Computed values

Q: What does PBE0-D3(BJ)//ωB97X-D3(BJ) give for the product complex of the gas-phase protolysis MoH2Cp2 + N2H4 → MoH(NH2NH)Cp2 + H2 (2S+1 = 1) (remark: not checked against measurements)?
A: The H_rel (298 K, separated reactants as zero) is 164.7 kJ mol⁻¹.

Task: estimate the ωB97M-V//ωB97X-D3(BJ) result for the entrance complex for the Ga(CH2)(CH3)2 + CH4 abstraction channel of the gas-phase Ga(CH3)3 + CH3 reaction (total electron spin 1/2) (remark: not checked against measurements).
Answer: H_rel (298 K, separated reactants as zero) -18.0 kJ mol⁻¹

Task: estimate the PBE0-D3(BJ)//ωB97X-D3(BJ) result for the pre-reaction complex in the gas-phase reaction of C6H5NH2 with cyclo[OSiH2OSiH2] to give C6H5NHSiH2OSiH2OH (singlet; second reactant: a molecular model of a siloxane ring of two Si; surface modeled: silica) (remark: not checked against measurements).
Answer: H_rel (298 K, separated reactants as zero) -40.0 kJ mol⁻¹

Task: estimate the PBE0-D3(BJ)//ωB97X-D3(BJ) result for the pre-reactive complex for the protonolysis reaction Zn(CH3)2 + N2H4 → Zn(NH2NH)(CH3) + CH4 in the gas phase (2S+1 = 1) (remark: not checked against measurements).
Answer: H_rel (298 K, separated reactants as zero) -36.7 kJ mol⁻¹

Task: estimate the PW6B95-D3(BJ)//ωB97X-D3(BJ) result for an intermediate of the gas-phase ligand exchange ZnCl2 + BH3 → ZnHCl + BH2Cl (singlet, with both the old and the new bonds) (remark: not checked against measurements).
Answer: H_rel (298 K, separated reactants as zero) -66.0 kJ mol⁻¹

Q: What does ωB97M-V//ωB97X-D3(BJ) give for the reactant complex of the gas-phase ligand exchange MoH2Cp2 + AlCl3 → MoHCp2Cl + AlHCl2 (2S+1 = 1) (remark: not checked against measurements)?
A: The H_rel (298 K, separated reactants as zero) is -142.3 kJ mol⁻¹.

Q: What does PBE0-D3(BJ)//ωB97X-D3(BJ) give for the pre-reactive complex for the protonolysis reaction MoOCl4 + HCOOH → MoO(HCOO)Cl3 + HCl in the gas phase (2S+1 = 1) (remark: not checked against measurements)?
A: The H_rel (298 K, separated reactants as zero) is -58.6 kJ mol⁻¹.

Q: What does PW6B95-D3(BJ)//ωB97X-D3(BJ) give for an intermediate in the gas-phase exchange of ligands between Ta(CH3O)5 and BH3 to give TaH(CH3O)4 and BH2OCH3 (S = 0, new bonds formed and old bonds not yet broken) (remark: not checked against measurements)?
A: The H_rel (298 K, separated reactants as zero) is -145.0 kJ mol⁻¹.

Q: What does r²SCAN-D4//ωB97X-D3(BJ) give for the reactant complex (RC) for the addition reaction WO2Cl2 + N2H4 → WO(NH2NH)(OH)Cl2 in the gas phase (2S+1 = 1) (remark: not checked against measurements)?
A: The H_rel (298 K, separated reactants as zero) is -100.8 kJ mol⁻¹.

Q: What does r²SCAN-D4//ωB97X-D3(BJ) give for the product complex of the gas-phase ligand exchange AlH(CH3)2 + SiH2Cl2 → AlH2(CH3) + SiHCl2CH3 (singlet) (remark: not checked against measurements)?
A: The H_rel (298 K, separated reactants as zero) is -49.2 kJ mol⁻¹.

Q: What does PBE0-D3(BJ)//ωB97X-D3(BJ) give for an intermediate of the gas-phase ligand exchange RhCl(CO)2 + Al(N(CH3)2)3 → Rh(N(CH3)2)(CO)2 + Al(N(CH3)2)2Cl (S = 0, new bonds formed and old bonds not yet broken) (remark: not checked against measurements)?
A: The H_rel (298 K, separated reactants as zero) is -234.7 kJ mol⁻¹.

Task: estimate the PBE0-D3(BJ)//ωB97X-D3(BJ) result for the reactant complex (RC) for the addition reaction WOF4 + N2H4 → W(NH2NH)(OH)F4 in the gas phase (2S+1 = 1) (remark: not checked against measurements).
Answer: H_rel (298 K, separated reactants as zero) -76.9 kJ mol⁻¹

Task: estimate the r²SCAN-D4//ωB97X-D3(BJ) result for the reactant complex of the gas-phase reaction Si(CH3)3(NHSi(CH3)3) + Si(OH)(NH2)3 → Si(CH3)3(OSi(NH2)3) + Si(CH3)3(NH2) (singlet; second reactant: a molecular model of a silanol on nitride; surface modeled: silicon nitride) (remark: not checked against measurements).
Answer: H_rel (298 K, separated reactants as zero) -36.4 kJ mol⁻¹

Task: estimate the PW6B95-D3(BJ)//ωB97X-D3(BJ) result for the exit-channel complex of the protolysis Rh(CH2CHCH2)3(g) + H2O2(g) → Rh(CH2CHCH2)2(OOH)(g) + CH3CHCH2(g) (2S+1 = 1) (remark: not checked against measurements).
Answer: H_rel (298 K, separated reactants as zero) -14.8 kJ mol⁻¹

Task: estimate the r²SCAN-D4//ωB97X-D3(BJ) result for the reactant complex of the gas-phase ligand exchange IrCp(CO)2 + AlCl3 → IrCl(CO)2 + AlCpCl2 (singlet) (remark: not checked against measurements).
Answer: H_rel (298 K, separated reactants as zero) -119.1 kJ mol⁻¹

Task: estimate the ωB97M-V//ωB97X-D3(BJ) result for the pre-reaction complex in the gas-phase reaction of HN(CH3)2 with cyclo[NHSiH2NHSiH2] to give CH3N(CH3)SiH2NHSiH2NH2 (singlet; second reactant: a molecular model of a silazane ring of two Si; surface modeled: silicon nitride) (remark: not checked against measurements; a structure keeps a stray imaginary mode).
Answer: H_rel (298 K, separated reactants as zero) -32.8 kJ mol⁻¹